First-principles data

compound & system & theory & remark & solute binding energy relative to an interstitial site in bulk Rh, negative if bound [eV] \\
\hline
H solute at the fcc Rh Σ5 (001) twist grain boundary & interstitial site of lowest energy, 1 impurity atom per 0.72 nm² & r²SCAN & this method missed its lab check & -0.28 \\